At the GGA-PBEsol level, KAu2 [Fd-3m, cubic] shows a modulus of rigidity of 25 GPa and a Young's modulus of 67 GPa.
At the r2SCAN+rVV10 level, Cs3AsTe3 [R3m, rhombohedral] shows a lattice contribution to the thermal conductivity along a at 300 K (Boltzmann transport, r2SCAN functional) of 0.30 W/m-K, a lattice thermal conductivity along the b axis at 300 K (BTE, r2SCAN) of 0.30 W/m-K, a lattice thermal conductivity along [001] at 300 K obtained by solving the BTE with r2SCAN force constants of 0.81 W/m-K, a phonon mean free path at 50% cumulative lattice thermal conductivity at 300 K (BTE, r2SCAN) of 5.7 nm, an isotropic average of the lattice thermal conductivity tensor at 300 K without isotopic disorder (phonon Boltzmann equation, r2SCAN meta-GGA) of 0.47 W/m-K and a r2SCAN BTE 4ph share of heat-carrying phonon scattering at T = 300 K of 10.9 %.
At the r²SCAN level, Mg4Sc2Zr3N9 [Immm, orthorhombic] shows a bulk elastic modulus of 196 GPa.
According to HSE, GeTe [Cmc21, orthorhombic] has a calculated bandgap energy of 0.93 eV. When GeTe (R3m) is measured, the optical gap is 0.5 eV.
At the r2SCAN+D4 level, Sb2Se [P-3m1, trigonal] shows a net magnetic moment μ of 0.00 Bohr magnetons per atom.
According to r²SCAN, Pt3Sn2Bi [Cmcm, orthorhombic] has an average volume per atom of 21.2 A^3/atom.
According to r2SCAN with the gap of HSE06, with independent particles, Tl2Ti2O7 [P43212, tetragonal] has a film extinction coefficient at 248 nm of 1.53 and a n_film(248 nm) of 2.74.
According to r2SCAN+U, Cu2Be5SiO8 [P2/m, monoclinic] (temperature: 300, grain: 20) has a c-axis lattice thermal conductivity at 300 K from the Boltzmann transport equation with r2SCAN+U of 10.97 W/m-K.
At the phonons at Γ and the response to a field (r2SCAN) level, NaZnSnSb [P212121, orthorhombic] (temperature: 600, bands: hse06, carriers: holes, doping: 19) shows a static dielectric constant used in AMSET of 22.6 and an effective PO phonon energy ħω_PO of 13 meV.
At the r2SCAN, from the optical spectrum level, SrAg6Al4Ge2O12 [C2/m, monoclinic] shows an ωp,intra of 3.66 eV.
At the HSE level, 15R-ZnS [R3m, rhombohedral] shows a calculated bandgap energy of 3.34 eV. Experiment gives ZnS (phase not stated) a band gap of 3.7 eV (0 K).
According to r²SCAN, Zn8Si18O41(BO3)2 [C2, monoclinic] (remark: without LO-TO splitting) has a highest Γ-point phonon frequency of 1429 1/cm.
At the r²SCAN level, TlPb6BiNiSi6O21 [R3c, rhombohedral] (temperature: 200) shows a r2SCAN BTE 4ph share of heat-carrying phonon scattering at T = 200 K of 13.4 % and a phonon mean free path at 50% cumulative lattice thermal conductivity at 200 K (BTE, r2SCAN) of 19.5 nm.
According to r²SCAN, L10 NiPd [P4/mmm] has a maximum local magnetic moment of 0.97 μ_B, a magnetisation μ0M of 0.55 T, a magnitude of the spin polarisation P at the Fermi energy of 80 % and an energetic preference for ferromagnetism over the lowest-lying alternative ordering of 58 meV per magnetic atom.
At the DD-r2SCANH with spin-orbit coupling level, Bi2Ti2O7 [P212121, orthorhombic] shows a calculated bandgap energy of 3.73 eV. In the lab, Bi2Ti2O7 (Fd-3m) shows a band gap of 3.0 eV.
According to r²SCAN, a (0 0 1)-oriented surface of NiGa4Al5 [P4/mmm, tetragonal] (spin polarisation off) has a surface energy γ of 0.70 J/m².
According to r²SCAN, a (2 1 0)-oriented surface of NaCl-type InAs has a vacuum work function of 4.59 eV. Experimentally, InAs (phase not stated) has a work function of 4.5 eV (2e+17 carriers per cm³, 4 K, electron field emission).
According to r²SCAN, CaTi2O5 [Cmcm, orthorhombic] has a crystallographic density Dx of 3.83 g/cm3, a decomposition energy (negative if stable) of 29 meV atom⁻¹ and a cohesive energy (E_coh) of 6.59 eV/atom.
According to r2SCAN+U, Cu2ZnTi2Ta2O12 [Pnnn, orthorhombic] has a min ω_opt(Γ) of -38 1/cm.
At the r²SCAN level, a (1 1 1)-oriented surface of Cu7Ag [Pmmm, orthorhombic] shows a vacuum work function of 4.53 eV.
At the r²SCAN level, Cu3BO3 [R-3c, rhombohedral] shows a net magnetic moment μ of 0.00 Bohr magnetons per atom.
According to r²SCAN, AgGa2Si2As5 [C2] has a Debye sound velocity of 3.17 km s⁻¹, a maximum sound velocity over all directions of 5.36 km s⁻¹, a speed of the slowest acoustic mode in its slowest direction of 2.33 km s⁻¹, a Zac (polycrystalline) of 25.4 MRayl and an amorphous limit of the lattice thermal conductivity at 300 K from the Cahill model of 0.70 W/m-K.
According to r2SCAN+U, double perovskite Ca2FeOsO6 has a net magnetic moment μ of 0.20 Bohr magnetons per atom.
According to GGA-PBEsol, RhIn3 [P63/mmc, hexagonal] has a net magnetic moment μ of 0.00 Bohr magnetons per atom.
According to r2SCAN, from the optical spectrum, MnNb3S6 [P6322, hexagonal] has an ωp,intra of 2.12 eV.
At the perturbation theory (r2SCAN) level, Al2GeS [I-42d] shows an electronic relative permittivity εel provided to AMSET of 8.9.
According to PBE0 with 15% exact exchange, CaMg5Ta2O2N6 [Pm] (share: 15) has an Eg (PBE0, α = 15%) of 2.83 eV.
According to r²SCAN, a (1 0 0)-oriented surface of TaRu3C [Pm-3m, cubic] has a vacuum work function of 4.19 eV.
At the r²SCAN level, MoRhSi [Pnma] shows a bulk elastic modulus of 249 GPa.
At the HSE level, CdAl2SiP4 [I-42m, tetragonal] shows a calculated minimum direct band gap of 2.33 eV and a calculated SOC-corrected band gap of 2.31 eV.
According to r²SCAN, Ra2Sn [Fm-3m, cubic] has an average volume per atom of 54.0 A^3/atom.
According to r2SCAN+rVV10, for the best-conducting or the mean polarisation, GaSb [Pbcm] (remark: above a zero of ε1 at 0.70 eV that is too damped to count) has an energy ħω_pl of the lowest plasma resonance (highest-conductivity or mean polarisation) of 14.52 eV.